| Crystal | System | Theory | Remark | d(Cl–N) at the TS (bond formed) [Å] | Transition-state interatomic distance of the Ga–Ga bond made in the reaction [Å] | TS bond length of the Ga–Cl bond that is cleaved [Å] | Lower limit of the transition-state imaginary frequency [cm^-1] |
|---|---|---|---|---|---|---|---|
| otherwise clean GaN(10-10) surface | reaction GaCl2* → GaCl* + Cl* (decomposition of an adsorbed fragment; the group's Cl moves to a surface N atom that is two bonds from its site, and its Ga atom bonds to a surface Ga atom that is three or more bonds from its site) at two bonded surface atoms (Ga-H and N-GaCl2), surface supercell of 1.32 nm² | r2SCAN+rVV10 | the surface rearranged as it relaxed | 2.02 | 2.48 | 2.76 | 567 |